DFT results

formula; space group; case; method; nearest-neighbour Gd–O distance, charge state +1 [Å]; Δr(Gd) from the lattice site, q = +1 [Å]; nearest-neighbour Gd–O distance, charge state 0 [Å]; Δr(Gd) from the lattice site, q = 0 [Å]
cubic SrTiO3; Pm-3m, No. 221; Gd at the Sr position (Gd(Sr)); DD-RSH-CAM; 2.45; 0.14; 2.44; 0.18